(101)-oriented alpha-cristobalite SiO2 with 4.9 surface NH2 sites per nm², band of the Hf-N stretch of N bonded to two C and Hf (mixed with the rock of NH2 bonded to Hf and Si; the lower in wavenumber of 2 such; one mode per cell) at the reacting site after the step N-H* + Hf(NEtMe)4 → N-Hf(NEtMe)3* + HNEtMe, 1.6 nm² cell
functional: PBEsol
remark: one of several forms of this termination; the product may have lower forms
mean length of the stretching bonds: 2.063 Å